Computed values

With SCAN, we obtain for HgAlInTe4 (C2) (remark: doubtful: it includes the strain energy of another functional's geometry) an energy of mixing from HgAl2Te4 and HgIn2Te4 in the I-4 structure of -2.455 meV/atom.